DFT results

r2SCAN+rVV10//rev-vdW-DF2 predicts that the reaction HCHO* → HCO* + H* on Ir(111) precovered with 7.8 Cl per nm² (1.03 nm² cell) (remark: the same calculation in rev-vdW-DF2 missed its lab check on clean surfaces' barriers; the layer rearranges into a higher form than its reference, and a lower one may exist; an adsorbed state may be short-lived; the search may have missed a lower arrangement of the layer) has an activation barrier from the adsorbed reactant of 0.38 eV.

RPBE//rev-vdW-DF2 predicts that MoO2F2* → MoO2F* + F* on Mo(110) precovered with 10.7 F/nm² (1.12 nm² cell) (remark: the layer rearranges into a higher form than its reference, and a lower one may exist; the layer has a lower arrangement that the search missed; the saddle has no imaginary mode on a rigid slab; an earlier saddle may be higher) has an activation barrier from the adsorbed reactant of 0.25 eV.

RPBE//rev-vdW-DF2 gives MeCpH(ads) → MeCp(ads) + H(ads) on Rh(100) (MeCpH: 1-methylcyclopentadiene) an activation barrier from the adsorbed reactant of 0.24 eV and an energy of the transition state relative to the gas-phase reactant of -0.71 eV.

rev-vdW-DF2 predicts that the CH3CH(CH3)OH* → CH3C(CH3)OH* + H* step on an Ru(0001) slab with 1.9 chd per nm² already adsorbed (1.59 nm² cell, chd: 1,3-cyclohexadiene) (remark: this method missed its lab check on clean surfaces' barriers) has an activation barrier from the adsorbed reactant of 0.86 eV.

r2SCAN+rVV10//rev-vdW-DF2 predicts that the reaction Ni(iPr-dad)2* → Ni(CH3CH(CH3)NCHCHNC(CH3)CH3)(iPr-dad)* + H* on Al/Ni-terminated NiAl(110) precovered with 0.6 iPr-dad per nm² (1.64 nm² cell, iPr-dad: 1,4-diisopropyl-1,4-diazabutadiene) (remark: the same calculation in rev-vdW-DF2 missed its lab check on clean surfaces' barriers) has an activation barrier from the adsorbed reactant of 0.51 eV and an energy of the transition state less that on the clean surface, both relative to the gas of 0.23 eV.